Calculated properties

crystal	symmetry	system	method	remark	result
amorphous In-Ga oxide (In:Ga = 3:1)	-	O atom (bonded to 2 In and 1 Ga; 3.67 Å from the defect) at an O vacancy holding one H (charge -1; as H on metal; the missing O was bonded to 3 In and 1 Ga; nearest metals In at 1.9 Å, In at 2.0 Å, Ga at 2.1 Å, In at 2.7 Å and Ga at 3.7 Å)	DFT (r2SCAN)	such values missed their lab check; a learned potential made the glass; it may ionize in a larger cell; metals trap two of the electrons, and in HSE06 such forms are almost never as stable as charge +1	quadrupole coupling C_Q of ¹⁷O 3.39 MHz; field-gradient asymmetry η 0.10
cubic gallium arsenide	-	V_As-mediated S_As diffusion, path: the lowest for long-range travel, charge -2	DFT (r2SCAN)	a rival form or path lies close; this method missed its lab check	migration volume (positive if pressure raises the barrier) -10.1 Å³; slope of the migration barrier with tensile biaxial strain in the (001) plane (minimum over orientations) -36 meV/%; slope of the migration barrier with tensile biaxial strain in the (001) plane (maximum over orientations) 126 meV/%; slope of the migration barrier with tensile strain under uniaxial stress along [110] (minimum over orientations) -102 meV/%; slope of the migration barrier with tensile strain under uniaxial stress along [110] (maximum over orientations) 158 meV/%
α-cristobalite SiO2(101) with a single-silanol density of 4.9 nm⁻²	-	reaction O-H* + Ta(NtBu)(NMe2)3 → O-Ta(NtBu)(NMe2)2* + HNMe2 (first ligand exchange), simulation box cross-sectional area: 1.63 nm2	r2SCAN+rVV10	-	highest occupied level of the slab (after the step, with any gaseous product gone, relative to vacuum) -5.44 eV; lowest unoccupied level of the slab (after the step, with any gaseous product gone, relative to vacuum) -1.04 eV; change in the cell's outward dipole (after the step, with any gaseous product gone, from the surface before the step) 0.66 e Å
aminated monoclinic HfO2(001) with 3.8 bridging NH2 and 3.8 bridging OH per nm²	-	band of the wag of NH2 bonded to two Hf (mixed with the twist of NH2 bonded to two Hf; one mode per cell) at the reacting site before the step N-H* + SiMe3(NMe2) → N-SiMe3* + HNMe2, computational cell 1.1 nm² in area	DFT (PBEsol)	such values missed their lab check in r2SCAN+rVV10	harmonic wavenumber 688 cm-1
RuAl(001)/PbTiO3(001)/RuAl(001) capacitor (P4mm film, Ru-terminated electrodes) under short-circuit boundary conditions	-	N = 16 cation planes, terminations TiO2 (bottom) and PbO (top), RuAl electrodes, CsCl structure, in-plane lattice set by the film, sharp interfaces, single domain, P away from the top interface	PBEsol on r2SCAN+rVV10 geometries	the same calculation in HSE06 missed its lab check; the electrode is strained by up to 8.0%; carriers spilled into the film in r2SCAN+rVV10, so barriers and fields reflect a pinned band edge, not the interface	electron barrier (interface that the polarization points away from) 0.28 eV; electron barrier (interface that the polarization points toward) -0.24 eV; hole barrier (interface that the polarization points away from) 1.39 eV; hole barrier (interface that the polarization points toward) 1.91 eV
cubic yttrium oxide	Ia-3, No. 206	Ca_Y-F_O pair, charge -1, spin 1/2, on the Y site with 6 O at a mean 2.28 Å, about C1 symmetry, nucleus: Ca with 5 O at 2.27 to 2.38 Å and 1 F at 2.30 Å, part of the defect, 4.24 Å from the atom with the most spin	hybrid DFT (HSE06)	-	quadrupole coupling eQVzz/h of ⁴³Ca -4.08 MHz; field-gradient asymmetry η 0.07; net spin on the atom (in its Voronoi cell) 0.001 electrons; net s spin on the atom (in its PAW sphere) 0.001 electrons
bare anatase-TiO2(101)	-	band of the Mo-O stretch of O bonded to Mo (one mode per cell) at the reacting site after the step MoO2Cl* → MoO2* + Cl* (earlier: MoO2Cl2 dissociates at its bond to Cl), computational cell 1.2 nm² in area	DFT (PBEsol)	such values missed their lab check in r2SCAN+rVV10; the product may have lower forms	harmonic wavenumber 1017 cm-1
reaction Ru(CH3)Cp(CO)2* → RuCp(CO)2* + CH3* on Ru(0001) precovered with 6.3 CH3 per nm²	-	slab area 1.59 × 10⁻¹⁴ cm² per cell	harmonic transition-state theory on r2SCAN+rVV10//rev-vdW-DF2	the same calculation in rev-vdW-DF2 missed its lab check on clean surfaces' barriers; the layer rearranges into a higher form than its reference, and a lower one may exist; the search may have missed a lower arrangement of the layer; may be too fast, as any rise to the separated fragments isn't counted	log10 of the forward rate constant in s⁻¹ (200 °C) 4.4; log10 of the forward rate constant in s⁻¹ (300 °C) 5.8; log10 of the forward rate constant in s⁻¹ (400 °C) 6.9
GaN(0001) with 75% of the surface Ga atoms terminated by NH2 and 25% by NH3, after adsorption of 3.8 HF/nm²	-	periodic surface cell, 1.05 nm² in area	r2SCAN+rVV10	the polar slab has an unscreened field	highest occupied level of the slab's upper half (relative to vacuum) -5.47 eV; lowest unoccupied level of the slab's upper half (relative to vacuum) -2.00 eV
Ru2Al3	I4/mmm, No. 139	free-standing (001) slab, 2.86 nm thick,, 20-atomic-layer slab, both surfaces Al-terminated, unrelaxed spacing of 1.26 Å to the subsurface Ru layer, T = 300 K, transport along [010]	RPBE on rescaled r2SCAN geometries	not checked against measurements	ballistic conductance per width 17.7 G₀/nm; ballistic conductance per cross-sectional area 0.475 ×10¹⁵ S/m²; ratio to the bulk's ballistic conductance per area 0.994; ratio to the bulk's conductivity (at the same constant relaxation time) 1.01
Cl transfer to the surface (RuCl2(CO)3* → RuCl(CO)3* + Cl*) on the Al-terminated RuAl(100) slab with a preadsorbed H layer of 13.0 atoms nm⁻²	-	slab area 1.07 × 10⁻¹⁴ cm² per cell	harmonic transition-state theory on r2SCAN+rVV10//rev-vdW-DF2	the same calculation in rev-vdW-DF2 missed its lab check on clean surfaces' barriers; the layer rearranges into a higher form than its reference, and a lower one may exist; it may split as it lands; may be too fast, as any rise to the separated fragments isn't counted	log10 of the forward rate constant in s⁻¹ (200 °C) 7.8; log10 of the forward rate constant in s⁻¹ (300 °C) 8.7; log10 of the forward rate constant in s⁻¹ (400 °C) 9.2
a-In–Ga–Zn–O with cation ratio In:Ga:Zn = 2:1:3	-	Zn atom (bonded to 4 O at 1.92 to 2.05 Å), defect-free, melt-quenched sample 3	DFT (r2SCAN)	such values missed their lab check; a learned potential made the glass; the sign means little, as η is near 1	quadrupole coupling C_Q of ⁶⁷Zn -17.9 MHz; field-gradient asymmetry η 0.92
initially adsorbate-free Cu(110) slab with N added at an areal density of 2.8 nm⁻²	-	recoil ejection of N from the surface, outward normal impulse on the nitrogen atom, bound to the surface via 4 copper neighbors and recessed 0.02 Å from the highest atom, recoil energy 5.247 eV, one trajectory in a 0.72 nm² cell at 0 K	r2SCAN molecular dynamics	-	force pulling the N back (at 110.26 fs) 0.14 eV/Å
reaction Rh(C2H4)2(acac)* → Rh(C2H4)(acac)* + C2H4* on Rh(211) precovered with 7.9 O per nm²	-	1.78 nm² cell, acac: acetylacetonate	RPBE//rev-vdW-DF2	the surface itself rearranges; any barrier to entering the layer is left out; DFT didn't follow the whole path	energy of the transition state relative to the gas-phase reactant 2.29 eV
AlP (F-43m) with Te replacing 3.12% of the P atoms (7.6×10²⁰ cm⁻³)	-	periodic charge-neutral doping, pristine r2SCAN lattice constants, SOC not included	HSE06 on r2SCAN geometries	not checked against measurements; the Fermi level is uncertain	Fermi level above the conduction band edge 0.331 eV
Ti2CN	I4_1/amd, No. 141	vacancy-mediated migration of niobium, ordered-alloy cell, substitutional defect at Ti as a complex with a Ti monovacancy	DFT (r2SCAN)	-	Bader charge of Nb (at the transition state) 1.97 e; magnetic moment of Nb (at the transition state) 0 μB; relaxation volume (at the transition state) 6.2 Å³; shortest Nb-N distance (at the transition state) 1.92 Å; shortest Nb-C distance (at the transition state) 2.31 Å
a-Al2O3 functionalized with OH at 7.2 groups/nm²	-	surface O atom (bonded to Al, and to Si of the adsorbate; 0.1 Å below the adsorbate-free surface's top heavy atom) beside the adsorbed product of the step O-H* + SiH3(NiPr2) → O-SiH3* + HNiPr2, adsorption density 0.90 nm⁻²	r2SCAN on r2SCAN+rVV10 geometries	one small patch, and a learned potential made the glass; the surface is metastable, as it has a lower form; the product may have lower forms	Bader charge of O (ground state) -1.62 e; Bader charge of O (with the core hole, counting its charge) -0.89 e
model 2 of the amorphous SiO2/amorphous InGaZnO4 heterostructure	-	Ga atom (bonded to 5 O at 1.85 to 2.13 Å; 2.7 Å from the defect's centre; 4.3 Å into the amorphous InGaZnO4 from the interface) at an O vacancy with added F (charge +1; 1.9 Å into the amorphous InGaZnO4 from the interface) in a stack	hybrid DFT (HSE06)	one small model of the interface	intrinsic-atomic-orbital (IAO) charge of Ga (ground state) 1.05 e
Ni atom dissolved interstitially in amorphous MgAl2O4	-	lowest-energy site per supercell, averaged over supercells	DFT (r2SCAN)	not checked against measurements; a learned potential made the glass; charge or spin leaves the guest in some cells; inside a band	transition level above valence band (+3/+2) -0.51 eV
non-polar orthorhombic (Pbcn) Hf0.5Zr0.5O2 with Mg on 6.25% of the cation sites and W on 6.25% of the cation sites	-	stress-free, one quasi-random Hf14Zr14Mg2W2O64 cell	r2SCAN+rVV10	-	effective coordination number of W 5.6; mean bond length of W 1.908 Å; effective coordination number of O 2.8; mean bond length of O 2.064 Å
IGZO	P2/m, No. 10	W_In, Ga and Zn ordered in rows, charge +2, spin 1/2, on the In site with 6 O at a mean 2.19 Å, about Ci symmetry, nucleus: O with 1 Ga at 1.97 Å and 3 In at 2.17 to 2.27 Å, 3.95 Å from the atom with the most spin, mean of 2 alike	r2SCAN on HSE06 geometries	sensitive to the k-mesh; in a test radical the isotropic part was over 25% off the all-electron value	isotropic ¹⁷O hyperfine coupling a -9.12 MHz; axial ¹⁷O hyperfine coupling b (A∥ = a + 2b) -1.28 MHz
gallium phosphide	F-43m, No. 216	H interstitial at the P-core Lomer dislocation, Burgers vector 1/2⟨110⟩, line along ⟨110⟩, glide plane (001), core structure: 5/7 ring, one defect per 15.4 Å of line	HSE06 on r2SCAN geometries	not checked against measurements; the crystal between the cell's cores is strongly sheared	most stable charge state (at the core, Fermi level at mid-gap) -1 e; most stable charge state (in the bulk, Fermi level at mid-gap) 1 e; transition level above the bulk valence band (+1/-1, in the bulk) 1.30 eV
amorphous ternary oxide containing indium and gallium in a mole ratio of 1 to 5	-	O atom (bonded to 3 Ga; 3.85 Å from the defect) at interstitial H (charge -1; as a hydroxyl; nearest metals Ga at 2.3 Å, Ga at 2.7 Å, Ga at 2.7 Å, Ga at 2.7 Å and In at 2.8 Å)	DFT (r2SCAN)	not checked against measurements; a learned potential made the glass; metals trap two of the electrons, and in HSE06 such forms are almost never as stable as charge +1; includes a lasting rearrangement of the glass; without the cell's charged background, about 0.2 eV higher per unit of positive charge; with the core hole its sign may differ	initial-state O 1s binding-energy shift (relative to its element's mean in the defect-free film) -0.33 eV; initial-state O 1s binding-energy shift (relative to the same atom without the defect) 0.00 eV
titanium monosilicide	Pnma, No. 62	I_i, I_Si plus the kicked-out Si atom, p_HI = p_H2 = 1 bar, competing compounds not considered	DFT (r2SCAN)	not checked against measurements; the lowest interstitial has a host atom off its site, which may take a high barrier to reach; in the undisturbed crystal it would dissolve less, bind to vacancies much more strongly and perhaps move faster; the small cell strains the interstitial, raising its energy	log10 of the solubility in I atoms per host atom (100 °C) -119.0; log10 of the solubility in I atoms per host atom (400 °C) -68.3; log10 of the solubility in I atoms per host atom (800 °C) -44.7
niobium trialuminide	I4/mmm, No. 139	D0₂₂, compression along [001] with every stress except the axial one relaxed	DFT (r2SCAN)	-	volume change (at 12% compressive strain) -6.4 %; volume change (at 14% compressive strain) -6.5 %; volume change (at 16% compressive strain) -6.3 %
WO3(001) (monoclinic phase, bare surface)	-	etch step *OH + *OH → *O + H2O(g) (H2O forming from OH and a neighbouring OH; once the site has reacted with 2 HF), periodic surface cell, 1.08 nm² in area	r2SCAN+rVV10	not checked against measurements; other bonds change too; the initial surface may have a lower form	reaction energy (to the separated products, at the best site found) 0.76 eV
initially bare Si0.5Ge0.5(100)-p(2×2) with buckled dimers after adsorption of 3.3 Cl per nm²	-	periodic surface cell, 1.23 nm² in area	r2SCAN+rVV10	one random arrangement of the alloy	mean Bader charge (added Cl bonded to 1 Si) -0.78 e; mean Cl-Si bond length (added Cl bonded to 1 Si) 2.078 Å
gaseous In(allyl)Me2	-	name: (allyl)dimethylindium	G0W0@ωB97X-D3(BJ)//ωB97X-D3(BJ)	not checked against measurements	binding energy of occupied level 8 (counted from the highest, with levels of like energy grouped) 15.9 eV; binding energy of occupied level 9 (counted from the highest, with levels of like energy grouped) 18.3 eV; binding energy of occupied level 10 (counted from the highest, with levels of like energy grouped) 21.4 eV; binding energy of occupied level 11 (counted from the highest, with levels of like energy grouped) 23.7 eV; binding energy of occupied level 12 (counted from the highest, with levels of like energy grouped) 23.8 eV; binding energy of occupied level 13 (counted from the highest, with levels of like energy grouped) 24.8 eV
CH2OH on O-precovered Mo(110) (8.0 O/nm²)	-	slab area 1.12 × 10⁻¹⁴ cm² per cell	rev-vdW-DF2	-	net Bader charge on the adsorbate -0.36 e; work function change on adsorption -0.59 eV; highest harmonic wavenumber of the adsorbate 3627 cm-1
monoclinic zirconia	P2_1/c, No. 14	Ge_Zr-Si_Zr pair, charge -1, spin 1/2, about C1 symmetry, nucleus: O with 1 Ge at 1.85 Å and 2 Zr at 2.07 to 2.17 Å, 1.85 Å from the atom with the most spin	hybrid DFT (HSE06)	this charge is never the stable one	isotropic ¹⁷O hyperfine coupling a -52.8 MHz; axial ¹⁷O hyperfine coupling b (A∥ = a + 2b) -14.5 MHz; quadrupole coupling eQVzz/h of ¹⁷O -3.79 MHz; field-gradient asymmetry η 0.35; net spin on the atom (in its Voronoi cell) 0.085 electrons; net s spin on the atom (in its PAW sphere) 0.006 electrons
a-In–Ga–Zn–O with cation ratio In:Ga:Zn = 3:2:1	-	O atom (neighbours Ga at 1.88 Å (which has 3 O), Zn at 1.93 Å (4 O), Zn at 1.95 Å (4 O), In at 2.29 Å (6 O); 2.81 Å from the defect) at an O vacancy holding two H (charge 0; as two H on metals; the missing O was bonded to 1 In and 2 Ga; nearest metals Ga at 2.1 Å, In at 2.1 Å, Ga at 2.4 Å, Ga at 3.2 Å and In at 3.7 Å)	r2SCAN ΔSCF	not checked against measurements; a learned potential made the glass	core-level O 1s binding-energy shift (relative to its element's mean in the defect-free film) 0.12 eV
argutite (germanium dioxide)	-	Ir_Ge, charge +1, spin 1, about D2h symmetry, nucleus: O with 2 Ge at 1.91 Å and 1 Ir at 1.92 Å, 1.92 Å from the atom with the most spin, mean of 2 alike	PBEsol on HSE06 geometries	-	isotropic ¹⁷O hyperfine coupling a -1.22 MHz; axial ¹⁷O hyperfine coupling b (A∥ = a + 2b) -8.14 MHz; quadrupole coupling eQVzz/h of ¹⁷O 6.64 MHz; net spin on the atom (in its Voronoi cell) 0.137 electrons